DFT results

SrFeZnP (space group P4/nmm)
functional: r2SCAN+rVV10
Sr 4d contribution to N(E_F) in states per eV per Sr atom: 0.50
Fe 3d contribution to N(E_F) in states per eV per Fe atom: 0.75
Zn 3d contribution to N(E_F) in states per eV per Zn atom: 0.007
P 3p contribution to N(E_F) in states per eV per P atom: 0.13

tetragonal LaCu₈Zn₄ (space group I4/mmm, tetragonal)
functional: r2SCAN
mean atoms-in-molecules (AIM) basin volume for La: 20.6 Å³
mean atoms-in-molecules (AIM) basin volume for Cu: 13.9 Å³
mean atoms-in-molecules (AIM) basin volume for Zn: 13.1 Å³

C11H17N3O3 (space group Pc)
functional: r2SCAN+rVV10
B/G: 2.33
longitudinal speed of sound: 4.00 km/s
shear-wave speed c_s: 2.09 km/s
mean sound velocity v_m: 2.34 km/s
characteristic Debye temperature Θ: 349 K
κ_ph,min: 1.1 W/m-K

orthorhombic Y₂Rh₃Sn₅ (space group Cmc2₁, orthorhombic), recoil-free γ-ray resonance absorption by tin-119
functional: r2SCAN
average Mössbauer isomer shift (IS) referenced to CaSnO₃ or SnO₂: 1.79 mm/s

monoclinic Ca₂ZnIn₂ (space group C2/m, monoclinic)
functional: r2SCAN
reflectance at 450 nm: 52 %
reflectance at 550 nm: 59 %
reflectance at 633 nm: 61 %
reflectance at 650 nm: 62 %

tetragonal BaZnSb₂ (space group I4/mmm, tetragonal)
functional: r2SCAN+rVV10
ω_p: 3.36 eV
rms electron group velocity at E_F: 10.1 ×10⁵ m/s
λ × ρ_0: 53.0 ×10⁻¹⁶ Ω m²
plasma frequency along the direction where it is highest: 4.09 eV
product of bulk resistivity and mean free path (ρ_0λ) along the optimal axis: 37.2 ×10⁻¹⁶ Ω m²

tetragonal AuGa₂Te₄ (space group P-42m, tetragonal)
functional: r2SCAN+rVV10
density of states at the Fermi level with spin-orbit coupling: 0.42 per eV per atom

orthorhombic YSc₅Al₆ (space group Immm, orthorhombic)
functional: r2SCAN
interband ε_2 averaged over 800–2500 nm: 21

orthorhombic CsMgMoF₆ (space group Imma, orthorhombic)
functional: HSE06
theoretical band gap: 3.93 eV

hexagonal SrCuSb (space group P6₃/mmc, hexagonal)
functional: r2SCAN+rVV10
V/N: 25.7 Å^3/atom

rhombohedral CaCu₃Mn₃RuO₁₂ (space group R-3, rhombohedral), recoil-free γ-ray resonance absorption by ruthenium-99
functional: r2SCAN
Ru IS vs. Ru metal: -0.12 mm/s
signed quadrupole coupling constant (QCC) of Ru: 0.19 mm/s
principal EFG component V_zz at the Ru site: 2.45 ×10²¹ V/m²
EFG asymmetry parameter η at the Ru site: 0.00

tetragonal Mg₃Ag₇Ga₂ (space group I4/mmm, tetragonal)
functional: r2SCAN
V/N: 17.2 Å^3/atom

Cu2CoGeSe4 (space group I-42m)
functional: r2SCAN
ab-plane effective electron mass: 1.2 m₀
m_e* along c: 8.8 m₀

tetragonal Ti₂MoGe (space group P4/mmm, tetragonal)
functional: r2SCAN
CIE L*: 80
a* (CIELAB colour): 0.00
colour coordinate b*: 3
CIE 1976 a,b chroma: 3

monoclinic SnSiTe₃ (space group C2/m, monoclinic)
functional: r2SCAN + SOC
r²SCAN bandgap including SOC: 0.09 eV

tetragonal Y₂TiAlN (space group P4/mmm, tetragonal)
functional: r2SCAN
worst-axis ρ_0λ: 45.2 ×10⁻¹⁶ Ω m²
charge-current spin polarization P_j: -21 %